First-principles data

r2SCAN+rVV10 gives vacancy-compensated Gd-doped Pca2₁ Hf$_{0.5}$Zr$_{0.5}$O$_2$, Gd on 12.5% of cation sites and vacancies on 3.12% of O sites (epitaxially strained to the (001) plane of the polar phase at 0% biaxial strain, in its own lowest-energy orientation, single Hf$_{14}$Zr$_{14}$Gd$_4$O$_{62}$ SQS) (remark: not checked against measurements) a relative energy with respect to the ferroelectric Pca2_1 film of 0.0 meV per formula unit.
r2SCAN+rVV10 predicts that tetragonal P42/nmc HfO$_2$ in which N replaces 1.56% and F replaces 1.56% of the anions (Hf$_{32}$O$_{62}$NF supercell, zero stress) has a mean bond distance of N to its bonded neighbours of 2.111 angstrom.
LDA gives Sc,H-codoped polar orthorhombic ZrO$_2$ (Pca2₁) with Sc on 3.12% of cation sites and H on 1.56% of anion sites (mechanically free, single Zr$_{31}$ScO$_{63}$H SQS, monodomain, long axis as 1, polarization as 3, sign of P taken from the fluorite reference) (remark: not checked against measurements) a piezoelectric stress coefficient e$_{33}$ of -1.69 C/m², a piezoelectric stress coefficient e$_{31}$ of -1.13 C/m², a piezoelectric stress coefficient e$_{32}$ of -1.66 C/m², a piezoelectric stress coefficient e$_{15}$ of -0.18 C/m² and a piezoelectric stress coefficient e$_{24}$ of 0.73 C/m².
HSE06 on r2SCAN geometries gives an O atom (bonded to 2 In, 1 Ga and 1 Zn; 3.30 Å from the defect) at an O vacancy holding two H (charge +2; as one H on metal and a hydroxyl; the missing O was bonded to 1 In and 2 Ga; nearest metals Ga at 1.9 Å, Ga at 2.2 Å, In at 2.8 Å, In at 3.4 Å and In at 3.5 Å) in amorphous In-Ga-Zn-O (In:Ga:Zn = 3:1:1) (remark: such values missed their lab check; a learned potential made the glass) a ¹⁷O quadrupole coupling constant (C_Q) of -2.11 MHz.